{"formula": "BClBrI", "sg": "P2_1/m", "case": "-0.5% isotropic strain within the (010) plane", "xc": "r2SCAN+D3(BJ)", "volume [Å³/atom]": 32.4}